Calculations on a Zn atom (bonded to 4 O; 2.80 Å from the defect) at an O vacancy holding two H (charge 0; as two H on metals; the missing O was bonded to 2 In and 2 Zn; nearest metals Zn at 2.1 Å, Zn at 2.1 Å, In at 2.2 Å, In at 2.8 Å and Zn at 3.2 Å) in amorphous In-Zn oxide (In:Zn = 1:5) with r²SCAN (remark: not checked against measurements; a learned potential made the glass; with the core hole its sign may differ) yield a Zn 1s XPS binding energy shift (initial-state approximation) referenced to the mean of all Zn sites in the defect-free film of -0.32 eV and a Zn 1s binding energy shift in the initial-state approximation, relative to the same atom without the defect of -0.09 eV.

Calculations on Sc on Hf's site next to interstitial H in monoclinic HfO2 in P21/c (in its lowest form at each charge) with HSE (remark: the pair may not be bound; not checked against measurements) yield a lowest principal value of the force dipole tensor at defect charge q = -2, Fermi level at the top of the valence band (positive when it dilates the crystal) of -2.3 eV, a median eigenvalue of Pij for q = -2 and EF = Ev (positive = lattice expansion) of 2.8 eV and a largest principal elastic dipole component, q = -2, Fermi level referenced to and set at the VBM (positive sign for lattice dilation) of 13.0 eV.